Calculated properties

We ran r2SCAN on NaLi₃Pt₂Bi₂ in No. 115 and found that its net magnetization is 0.00 μB/atom.

When Ba₂BC₃N₃ in No. 2 is calculated with r2SCAN, the net magnetization is 0.00 μB/atom.

When rock-salt LuBi is calculated with PBE, the net magnetization is 0.00 μB/atom.

We ran r2SCAN on Lu₆Co₂₃ in No. 225 and found that its net magnetization is 1.16 μB/atom.

When RaPoF₆ in No. 166 is calculated with r2SCAN, the net magnetization is 0.00 μB/atom.

We ran LDA on BiGeTe₃ in No. 148 and found that its net magnetization is 0.00 μB/atom.

We ran PBEsol on t-HfO₂ and found that its net magnetization is 0.00 μB/atom.

When BPS₄ in No. 218 is calculated with r2SCANh, the net magnetization is 0.00 μB/atom.

When CuMn₄O₈ in No. 8 is calculated with r2SCAN, the net magnetization is 0.00 μB/atom.

When Ca2NiZnP2 in P-6m2 is calculated with PBE, the net magnetization is 0.00 μB/atom.

We ran HSE06 on Pb₃BeO₄ in No. 173 and found that its net magnetization is 0.00 μB/atom.

We ran r2SCAN+rVV10 on KEuCl₃ in No. 63 (remark: the magnetic order is undecided) and found that its net magnetization is 1.40 μB/atom.